First-principles data

With GFN1-xTB (tight binding), we obtain for zincblende Si0.5Ge0.5 (space group F-43m) a mean electron effective mass of 0.31 electron masses.